Simulation summary

* Al2S2Se (space group I41md): PBEsol bulk elastic modulus 29 GPa
* S7Se3Sn4Zr (space group No. 156), As_{Se} (site 1 of 3), 1 in 9: r²SCAN+D3(BJ) (remark: doubtful: the moment doesn't fit the electron count, so bands are partly filled on this k-mesh) M_tot per cell 0.750 μB, maximum atom-resolved spin moment 0.218 μB
* Ba2Se5Si (space group No. 8): DD-r²SCANH calculated largest gap near E_F 2.452 eV, calculated HOMO-LUMO energy gap ΔE_HL 2.452 eV
* BrRhTe, S_{Br} in a sheet, 1 in 12: r2SCAN M_tot per cell 1 μB, maximum atom-resolved spin moment 0.292 μB
* CdGa6Hf3Hg2 (space group No. 12): MVS density of states within about 0.4 eV of the Fermi energy 0.293 states/eV per atom
* Pt (space group Fm-3m), (311) surface, 3.5 Å film: MACE-MPA-0 (machine-learned potential) surface energy per unit area 1.79 J/m²; vs experimental value: Pt (Fm-3m): mean surface energy 2.28 J/m² (at the melting point)
* CoCu2 (space group P2/m), (001) surface, 12.3 Å film: r2SCAN mean nearest-neighbor separation 2.427 Å, slab thickness between the outermost nuclei 10.38 Å, minimum nearest-neighbour distance 2.331 Å
* Ag2BrCl3 (space group No. 6), two-dimensional (2D) nanosheet, 1 layer: HSE06+D3(BJ) density of states within about 0.2 eV of the Fermi energy 0.928 states/eV per atom
* Ag2GeMgO4 (1 0 0) (space group No. 82), 7.5 Å film: HSE06 CBM depth below vacuum 4.91 eV
* C2N5V2Zr5 (space group No. 1), Va_{N}⁰ (site 5 of 5), 28-atom cell, from the pure elements: SevenNet-l3i5 (machine-learned potential) ΔE_f 3.47 eV
* HgPb2Sr4 (space group No. 166), Lu_{Sr} (7-fold site), 1 in 16: PBEsol (remark: doubtful: the moment doesn't fit the electron count, so bands are partly filled on this k-mesh) calculated HOMO-LUMO energy gap ΔE_HL 0.000 eV
* BaMnP2Rh (1 0 0) (space group No. 119), 7.8 Å film: r2SCAN (remark: doubtful) workfunction 3.55 eV
* LiO6RuSr2 (space group No. 225), Vac_{Li}⁰, 40-atom cell, from the pure elements: r2SCAN ΔE_f 5.01 eV
* Ba2Cu2S5Th (space group No. 12), S_{Cu}⁰, 30-atom cell, from the pure elements: MACE-MPA-0 (machine-learned potential) ΔE_f 1.07 eV
* MgS3Y2 (space group No. 164), Y_{i}⁰, 24-atom cell, from the pure elements: HSE06 (remark: doubtful: it includes the strain energy of another functional's geometry) ΔE_f 4.70 eV
* Cu3Au-type Ir3Ti, Nb_{Ti}, 1 in 8: LDA (remark: doubtful: it includes the strain energy of another functional's geometry) substitution energy 0.50 eV
* AuI (space group No. 70), Cl_{I}, 1 in 16: MACE-MPA-0 (machine-learned potential) (remark: doubtful: it includes the strain energy of another functional's geometry) substitution energy -0.21 eV
* Fe3PtNi3 (space group I4mm), (100) surface, 6.4 Å film: PBEsol (remark: doubtful: the cell's symmetry or starting geometry may have kept it from a lower structure) surface energy per unit area 2.54 J/m²
* As2BiSr5 (space group No. 140), Vac_{Sr}⁰ (4-fold site), 32-atom cell, from the pure elements: optB88-vdW (remark: doubtful: it includes the strain energy of another functional's geometry) ΔE_f 1.54 eV
* AlTa2W5 (space group No. 6): HSE06 E_form -0.02 eV/atom
* Ca5NbN4F2 (space group Amm2), Bi substituting for Nb, 1 in 4: optPBE-vdW (remark: doubtful: the cells may differ in a second way, such as a distortion that only some of them made, so their differences needn't come from the stated change) density of states within about 0.4 eV of the Fermi energy 0.144 states/eV per atom
* Pd5Pt4Zn4, (110)-oriented film, about 14 Å thick (on the ordered crystal's own axes), with Au for the outermost Pt: optB88-vdW workfunction 4.77 eV
* kagome-staircase Ni3O8V2, Ti_{V}, 1 in 4: PBEsol+DMFT long-time d-shell moment in the paramagnet (maximum over sites) 1.816 μB, maximum equal-time d-shell moment 1.873 μB
* Cu4Ga3O8Sc (space group No. 10), Vac_{O}⁰ (site 2 of 4), 32-atom cell, from the pure elements: r2SCAN ΔE_f 5.05 eV